DFT results

When nitrogen incorporated on the oxygen sublattice (NO) in argutite (germanium dioxide) (net spin 0 μB at charge +5 and 1 μB at charge +4, in a metastable form at charge +4) is calculated with DD-r2SCAN (remark: it has rearranged away from the named sites; the same atoms are lower as another defect; an unsure charge correction; such values missed their lab check), the Franck–Condon energy E_FC in final charge state +5, from the ground-state geometry of initial charge state +4 is 1.60 eV, the S (q = +5, from the q = +4 geometry) is 37, the effective phonon energy at charge +5, +5/+4 configuration coordinate is 38 meV, the effective phonon energy at charge +4, +5/+4 configuration coordinate is 42 meV and the photoluminescence linewidth at 0 K for recombination of a valence-band hole with the defect in charge state +4 is 0.66 eV.